crystal & symmetry & method & result \\
\hline
C$_{14}$H$_{14}$N$_{12}$O$_{6}$Zn & P-1, #2 & r²SCAN+rVV10 & main component V$_{zz}$ of the EFG tensor at Zn 2.16 ×10²¹ V/m²; asymmetry parameter of the electric field gradient at Zn 0.28; magnitude of the Zn quadrupole coupling constant 6.37 MHz; maximum zinc nuclear quadrupole resonance (NQR) frequency 1.88 MHz \\
VNi$_{14}$Si & P4/mmm, #123 & r2SCAN meta-GGA & heat of formation -0.1 eV per atom \\
Mg$_{2}$CuIn & P6$_{3}$/mmc, #194 & r2SCAN meta-GGA & real part of the relative permittivity at 633 nm -8.3; dielectric loss factor ε″ at 633 nm wavelength 44 \\
Ba$_{2}$LaAsO$_{6}$ & Fm-3m, #225 & r2SCAN meta-GGA & stiffness coefficient c$_{11}$ 260 GPa; stiffness coefficient c$_{12}$ 79.6 GPa; stiffness coefficient c$_{44}$ 52.1 GPa \\
Ta$_{2}$Nb$_{2}$Pd & Fmmm, #69 & r2SCAN meta-GGA & tantalum 5d occupation number per atom 4.0; normalized first moment of the occupied Ta 5d projected density of states about E$_{F}$ -1.76 eV; niobium 4d occupation number per atom 4.2; normalized first moment of the occupied Nb 4d projected density of states about E$_{F}$ -1.92 eV; palladium 4d occupation number per atom 9.2; normalized first moment of the occupied Pd 4d projected density of states about E$_{F}$ -3.44 eV \\
C$_{8}$H$_{12}$ClN$_{3}$O$_{3}$S & P2$_{1}$, #4 & r²SCAN+rVV10 & H–O nearest-neighbor distance 0.98 angstrom; H–N nearest-neighbor distance 1.02 angstrom; C–H nearest-neighbor distance 1.08 angstrom; C–O nearest-neighbor distance 1.23 angstrom; C–N nearest-neighbor distance 1.31 angstrom; C–S nearest-neighbor distance 1.80 angstrom \\
ZrPt$_{2}$Ag & I4/mmm, #139 & r2SCAN meta-GGA & average QTAIM charge of Zr 1.87 e; average QTAIM charge of Pt -0.88 e; average QTAIM charge of Ag -0.11 e \\
Fe$_{3}$Pt & I4/mmm, #139 & r2SCAN meta-GGA & size of the spin moment per platinum atom with spin-orbit interaction included 0.43 μ_B; total spin magnetic moment with spin-orbit coupling 9.28 μB per formula unit \\
ZnSnP$_{14}$ & Pnma, #62 & r2SCAN meta-GGA & bulk modulus 30 GPa \\
Tl$_{2}$UV$_{2}$S$_{6}$ & C2/m, #12 & r²SCAN shifted to the HSE06 gap & refractive index at 589 nm for light polarized along b 2.77; refractive index (589 nm, 8° from c) 2.81; refractive index n for 589 nm light polarised nearly normal to the b–c plane 3.29 \\
La$_{2}$Y$_{3}$Ru$_{2}$ & C2/m, #12 & r2SCAN meta-GGA & ρλ product along the least favorable axis 42.1 ×10⁻¹⁶ Ω m² \\
Zr4Ru3Pd & Pmmm & r2SCAN meta-GGA & zirconium 4d occupation number per atom 2.9; normalized first moment of the occupied Zr 4d projected density of states about E$_{F}$ -2.87 eV; ruthenium 4d occupation number per atom 7.4; normalized first moment of the occupied Ru 4d projected density of states about E$_{F}$ -2.76 eV; palladium 4d occupation number per atom 9.2; normalized first moment of the occupied Pd 4d projected density of states about E$_{F}$ -4.04 eV \\
sodium dithionate (Na$_{2}$S$_{2}$O$_{6}$) & P-31m, #162 & r2SCAN meta-GGA & main component V$_{zz}$ of the EFG tensor at Na -0.47 ×10²¹ V/m²; asymmetry parameter of the electric field gradient at Na 0.00; magnitude of the Na quadrupole coupling constant 1.18 MHz; maximum sodium nuclear quadrupole resonance (NQR) frequency 0.591 MHz; main component V$_{zz}$ of the EFG tensor at S -1.06 ×10²¹ V/m²; asymmetry parameter of the electric field gradient at S 0.00 \\
Sr$_{8}$AuBi$_{5}$ & I-4, #82 & r²SCAN+rVV10 & E above hull 26 meV per atom; E$_{coh}$ 3.37 eV per atom; calculated density 6.35 g/cm3; spin-orbit-corrected formation energy per atom -1.053 eV per atom \\
Ti$_{2}$Pt$_{2}$SnGe & Pm, #6 & r2SCAN meta-GGA & energy offset between the first and second valence bands 0.00 eV \\
V$_{3}$SI$_{3}$Br$_{4}$ & Cm, #8 & r²SCAN+U+rVV10 & E above hull 55 meV per atom; calculated density 4.71 g/cm3; spin-orbit-corrected formation energy per atom -0.820 eV per atom \\